DFT results

r²SCAN+rVV10 predicts that the etch step (*N)2SiF2 + H(g) → (*N)SiHF2 + *N• (H• breaking the Si-N back bond, from the Si side; once the site has reacted with 1 HF; the site also has a dative bond to *NH2) on β-phase Si<sub>3</sub>N<sub>4</sub>(0001) with mixed surface termination, 6.0 NH<sub>2</sub> plus 6.0 NH per nm² (1.50 nm² surface cell) has a Bader charge on the reacting N atom in the transition state of -1.87 e, a Bader charge on the reacting Si atom in the transition state of 3.21 e and a Bader charge on the reacting H atom in the transition state of -0.65 e.